DFT (PBEsol) predicts that KNaMnH6 in F-43m (remark: doubtful: the cell and its end members may not have kept one structure) has a formation energy referenced to the Fm-3m phases of K2MnH6 and Na2MnH6 of 15.65 meV/atom.